Calculated properties

crystal, space group, system, functional, remark, result
monoclinic BiLaLi2Se4, P2/m, -, HSE06, -, calculated width of the largest electronic gap close to EF 1.952 eV; calculated energy gap between occupied and unoccupied states 1.952 eV
MgLa2Ge2, P4/mbm, "neutral La interstitial, 30-atom cell, from the pure elements", HSE06, doubtful: it includes the strain energy of another functional's geometry, formation energy E_f 2.83 eV
Ba2SrAg, R3m, "neutral H interstitial, 28-atom cell, from the pure elements", HSE06, doubtful: it includes the strain energy of another functional's geometry, formation energy E_f -0.91 eV
V2CdBr6, C2/m, -, MGGAC, -, net magnetic moment μ 0.67 μB/atom
trigonal Nb2Ta2CN3, P-3m1, -, GGA-PBEsol, -, V/N 10.8 Å^3/atom
cubic AlCuIrZr, F-43m, -, GGA-PBEsol, -, mean density of states in a window of roughly ±0.4 eV centred on EF 0.612 states/eV per atom
MnAlB, C2/m, "(010) surface, 8.7 Å film", LDA, -, mean density of states in a window of roughly ±0.2 eV centred on EF 0.537 states/eV per atom; electron spin polarization in an energy window around EF -28.78 %; largest local spin magnetic moment μ_spin 2.775 μ_B
rhombohedral GaRhCaSr, R3m, -, PET-OMAD-S (machine-learned potential), -, V/N 29.9 Å^3/atom
orthorhombic Mo2ZrHf3Si4, Amm2, -, r2SCAN+SOC, -, E_f -0.82 eV atom⁻¹
orthorhombic ZnSc2N (001) surface, Cmcm, 8.8 Å slab, optB88-vdW, -, work function 2.97 eV
orthorhombic ZnCdSe2 (100) surface, Pmn21, 4.1 Å slab, GGA-PBEsol, -, electron affinity (EA) 3.56 eV
HfTi4S10, P-3m1, "neutral S vacancy (site 2 of 5), 60-atom cell, from the pure elements", r2SCAN+D3(BJ), -, formation energy E_f 3.09 eV
rhombohedral Zr3N2 (11-20) surface, R3m, 6.4 Å slab, r²SCAN, -, work function 3.31 eV
Nb3Ag2, I4/mmm, "(110) surface, 7.1 Å film", r²SCAN, -, specific surface energy 1.80 J m⁻²
Ra2Si, Fm-3m, "(311) surface, 9.7 Å film", HSE06, -, mean density of states in a window of roughly ±0.2 eV centred on EF 0.676 states/eV per atom
monoclinic CuBaBSe3 (001) surface, C2/m, 14.1 Å slab, SCAN+rVV10, -, E_vac − E_VBM 4.49 eV
trigonal Cd2RaP2, P-3m1, -, GGA-PBEsol, without LO-TO splitting, highest phonon wavenumber at q = 0 (without LO–TO splitting) 258 1/cm
tetragonal Zn2Hg2MgTe5 (100) surface, I-4m2, 6.7 Å slab, PBEsol+D3, -, electron affinity (EA) 3.78 eV
Ca2GaSi, Amm2, -, r²SCAN, -, E_f -0.60 eV atom⁻¹
hexagonal AlSc4N3, P63/mmc, "Ga_{Al} defect, 25% Ga-doped", GGA-PBEsol, -, mean density of states in a window of roughly ±0.4 eV centred on EF 0.272 states/eV per atom
LaZrGe, P4/nmm, "neutral La vacancy, 24-atom cell", r²SCAN, doubtful: the result may have an error that comes from the set-up or the analysis, mean outward NN displacement Δr around the defect 0.004 Å
trigonal AlPtHf, P31m, "neutral Pt_{Al} defect, 27-atom host supercell", r²SCAN, -, mean density of states in a window of roughly ±0.4 eV centred on EF 0.452 states/eV per atom
hexagonal AlCuTi6, P-6m2, "neutral Ti_{i} defect, 24-site supercell, all Δμ = 0 relative to the elemental phases", r2SCAN+D3(BJ)-ATM, -, formation energy E_f 2.12 eV
tetragonal TaNiO4, I41md, "neutral Vac_{Ta} defect, 36-atom host supercell", r²SCAN, -, total magnetic moment per cell 7 μ_B; largest local spin magnetic moment μ_spin 0.960 μ_B
Zr6RuIn, R-3, "neutral In interstitial, 32-atom cell", HSE06, -, mean density of states in a window of roughly ±0.4 eV centred on EF 0.736 states/eV per atom
TaW2Mo, Fm-3m, -, GGA-PBEsol, -, V/N 16.0 Å^3/atom
WInO4, Cmmm, -, v2-sregTM, -, mean density of states in a window of roughly ±0.4 eV centred on EF 0.240 states/eV per atom
monoclinic Pt2Fe2V (110) surface, C2/m, 9.5 Å slab, SevenNet-l3i5 (machine-learned potential), -, specific surface energy 2.24 J m⁻²
orthorhombic CsPSSe2, Immm, -, GGA-PBEsol, -, min. optical phonon freq. at Γ (imag. as negative) 27.43 1/cm
tetragonal CuNi2Ru (110) surface, P4/mmm, 5.4 Å slab, GGA-PBEsol, -, specific surface energy 2.68 J m⁻²
tetragonal NiPt2W, I4/mmm, -, MGGAC, -, calculated energy band gap 0.00 eV
LaIn3Bi2, C2/c, "(001) surface, 18.4 Å film", HSE06, -, mean density of states in a window of roughly ±0.2 eV centred on EF 0.340 states/eV per atom